When In2Al3Ga3P6Sb2 (#8) is calculated with vdW-DF2 (remark: doubtful: it includes the strain energy of another functional's geometry), the ΔH_mix relative to InGa3P3Sb (P3m1) and InAl3P3Sb (P3m1) is 0.353 meV per atom.